First-principles data

SnF4(001), reaction Sn* + F* + Hacnac(g) → Sn(acnac)* + HF(g) (acnac = 4-iminopent-2-en-2-olate) at a top Sn atom (originally bonded to 6 F), 1.65 nm² cell by r2SCAN+rVV10 (remark: not checked against measurements) -> reaction energy for uptake of the ligand -0.79 eV
non-crystalline InGaZnO₄, H on metal at interstitial H (charge -1) by HSE06 on r2SCAN geometries (remark: such values missed their lab check, which had only other elements; a learned potential made the glass; some sites aren't minima in HSE06; some sites include a lasting rearrangement of the glass; most sites probably have a lower form) -> ²H quadrupole coupling constant magnitude C_Q averaged over the 10 sites where the ²H bonds to 2 In 0.059 MHz, ²H quadrupole coupling constant magnitude C_Q averaged over the 13 sites where the ²H bonds to 1 In and 1 Zn 0.067 MHz
4H-SiC [P63mc], As on Si's site next to vanadium (V, which isn't a vacancy) on Si's site, 4H polytype, charge 0, spin 1, on the hexagonal site of Si and the quasi-cubic site of Si, about Cs symmetry by HSE06 -> combined contribution of all arsenic atoms to the net spin magnetisation 0.01 electrons, combined contribution of all carbon atoms to the net spin magnetisation 0.02 electrons, combined contribution of all silicon atoms to the net spin magnetisation 0.10 electrons, combined contribution of all vanadium atoms to the net spin magnetisation 1.87 electrons
polar orthorhombic hafnium oxide [Pca2₁], Sr–C defect pair (Sr_Hf–C_O), lowest formation energy configuration for each q by DD-r2SCAN (remark: not checked against measurements) -> Ω_rel for q = +1 with EF at the valence-band maximum 15.3 Å^3, relaxation volume (charge state +1, electron reservoir at the CBM) 17.1 Å^3
Si₄O₅N₂ layer on the (001) surface of silicon, O atom (bonded to 2 Si at 1.61 to 1.63 Å with an angle of 158°; 2.5 Å from the defect's centre; 0.6 Å into the amorphous Si4O5N2 from the interface) at a regular Si-Si bond with added F (charge +1; 0.9 Å into the Si from the interface) in a stack by HSE06 ΔSCF (remark: atoms' shifts narrowly missed their lab check; one small model of the interface) -> EB − ⟨EB⟩ for O 1s (average taken inside the amorphous Si₄O₅N₂ without the defect) -0.03 eV
post-reaction complex of the ligand exchange NbH₂F₃ + SiH₄ → NbH₃F₂ + SiH₃F in the gas phase, spin multiplicity 1 by PBE0-D3(BJ)//ωB97X-D3(BJ) (remark: not checked against measurements) -> enthalpy minus the summed enthalpies of the isolated reactants, all at 298 K -23.8 kJ/mol
(Al_Mg)_2(N_O)_2 in rock-salt MgO, 16-f.u. cell, lowest arrangement found, stress-free, space group Fmmm, pseudocubic axes a ≤ b ≤ c, single domain at 0 K and fixed strain by PBEsol (remark: the same calculation in r2SCAN+rVV10 missed its lab check; r2SCAN+rVV10 misses the rise in permittivity seen in real (Be,Mg)O films) -> ⟨εs⟩ 12.9, static relative permittivity along the a axis 12.8, total (electronic + ionic) dielectric constant along b 12.8, zero-frequency relative permittivity for E ∥ c 13.0
the reaction MoCp(CO)2(NO)(g) + 1/9 NH3(g) → Mo(s) + 5/6 CpH(g) + 17/6 CO(g) + 5/9 N2(g) + 1/6 H2O(g) by optB88-vdW//rev-vdW-DF2 (remark: this method missed its lab check, putting depositions too far uphill) -> electronic energy change of the reaction, ΔE 1.87 eV, Gibbs free energy of reaction at 200 °C and 1 bar partial pressure of each gas -0.67 eV, Gibbs free energy of reaction at 300 °C and 1 bar partial pressure of each gas -1.15 eV, Gibbs free energy of reaction at 400 °C and 1 bar partial pressure of each gas -1.63 eV
Mo3Si [Pm-3n], Ru migration by the vacancy mechanism, on Mo's site, paired with a vacancy of Mo by r2SCAN (remark: not checked against measurements; an upper bound; activation energies built on it missed their lab check) -> Em along [010] 3.04 eV, Em (3D), upper bound 3.07 eV, highest saddle-point energy for solute jumps, relative to the most stable solute–vacancy pair 2.42 eV
In-Ga-Zn oxide (amorphous, 4:2:3 metal atomic ratio), O atom (bonded to 2 In, 1 Ga and 1 Zn; 3.08 Å from the defect) at an O vacancy with one H 2.2 Å away (charge -1; as H on metal; the missing O was bonded to 1 In, 1 Ga and 2 Zn; the metals nearest to the vacant site are Zn at 1.4 Å, Ga at 1.5 Å, Zn at 2.0 Å, In at 2.4 Å and Zn at 3.4 Å) by LAK on r2SCAN geometries (remark: such values missed their lab check; a learned potential made the glass; it may ionize in a larger cell; metals trap two of the electrons, and in HSE06 such forms are almost never as stable as charge +1) -> NQCC C_Q for ¹⁷O -1.97 MHz
uncovered monoclinic ZrO₂ (1̄11), reaction Zr* + 2 Zn(CH3)2(g) → [2 Zn in Zr's place]* + Zr(CH3)4(g) at a top Zr atom (originally bonded to 6 O), 1.33 nm² supercell by r2SCAN+rVV10 (remark: not checked against measurements) -> reaction energy for the conversion step 4.70 eV
α-cristobalite SiO₂(101) terminated by 4.9 non-geminal single silanol groups per nm², reaction Co(CO)3(NO) → Co(CO)2(NO)* + CO (neutral ligand's displacement), 1.63 nm² supercell by rev-vdW-DF2//r2SCAN+rVV10 (remark: not checked against measurements) -> Ea (relative to the adsorbed state) 1.34 eV, ETS relative to separated reactants 0.95 eV, barrier for the back reaction of the adsorbed products 0.18 eV, effective energy barrier including the desorption step (largest climb from any state to any later state) 1.34 eV
pristine (110) facet of Ta, ordered monolayer of the carboxylic acid C12H24O2 (R-COOH → RCOO* + ½ H2, R = undecyl) by rev-vdW-DF2 (remark: not checked against measurements; a small difference, which magnifies errors; at one density or more, a carboxylate has bent over, and binds through its carbon too) -> reaction energy per additional molecule as coverage goes from 3.72 to 4.35 nm⁻² (negative if favourable) -3.0 eV, reaction energy per additional molecule as coverage goes from 4.35 to 5.21 nm⁻² (negative if favourable) -3.2 eV
aqueous conversion of [Sn(NH3)(OH)(H2O)2]⁺ (distorted seesaw, singlet) to [Sn(NH3)(OH)(H2O)3]⁺ (square pyramidal, singlet), mass-balanced with liquid-phase water by ωB97M-V/SMD//B3LYP-D4 with no outer waters (remark: not checked against measurements) -> standard Gibbs energy change at 25 °C 16.3 kJ/mol
cubic yttrium oxide [Ia3̄], vacancy–Zr defect pair (V_Y–Zr_Y), charge -1, spin 1/2, on the Y site with 6 O at a mean 2.28 Å and the Y site with 6 O at a mean 2.28 Å, about C1 symmetry, nucleus: Zr with 6 O at 1.98 to 2.28 Å, part of the defect, 5.71 Å from the atom with the most spin by PBEsol on HSE06 geometries (remark: this charge is never the stable one; the isotropic part is numerically unsure by about 3 MHz; the isotropic part lacks core polarization) -> ⁹¹Zr Fermi contact term A_iso -0.04 MHz
MgZn3Se4 [P-43m], Ru on Zn's site, an ordered alloy by DD-RSH-CAM -> highest stable charge q 2 e, lowest value of q among the stable charge states -1 e